Calculated properties

orthorhombic Co2MnY2 [Immm, #71] / r2SCAN / log moment slope with log volume 1.09 / hydrostatic bulk modulus 81.9 GPa
tetragonal CuGa2LaRh [P4/nmm, #129] / r2SCAN / nearest neighbours (Cu–Ga) 2.46 Å / nearest neighbours (Rh–Ga) 2.51 Å / nearest neighbours (La–Rh) 3.27 Å
2Ha-Se2Ta / HSE06 / hole mass in the heaviest direction 3.5 m_e / hole density of states mass 4.7 m_e / effective density of valence states at 300 K 2.6e+20 per cm³
tetragonal AgCa2Rh4Sb3 [P-4m2, #115] / r2SCAN / shear modulus 28.3 GPa / Young's modulus 78.2 GPa / Poisson ratio 0.38 / density 7.77 g/cm³ / hydrostatic bulk modulus 108 GPa / universal anisotropy index 0.42
tetragonal NbRu4Zr5 [P4/mmm, #123] / r2SCAN / shear modulus 79.0 GPa / Young's modulus 206 GPa / Poisson ratio 0.30 / density 8.83 g/cm³ / hydrostatic bulk modulus 173 GPa / universal anisotropy index 0.23
K3CuP2S7 [P21/c] / r²SCAN+rVV10 / shear modulus 7.2 GPa / Young's modulus 19.6 GPa / Poisson ratio 0.35 / density 2.43 g/cm³ / hydrostatic bulk modulus 21.7 GPa / universal anisotropy index 6.4
monoclinic C8H14O5 [P21, #4] / r²SCAN+rVV10 shifted to the HSE06 gap / refractive index at long wavelengths 1.58 / electronic permittivity 2.50 / refractive index at 589 nm 1.59 / birefringence at long wavelengths 0.010 / birefringence at 589 nm 0.011 / Abbe number 78
Sc2NiPt3 [Cmmm] / r2SCAN / interband ε2 (3 eV) 17 / interband ε2 (5 eV) 9.9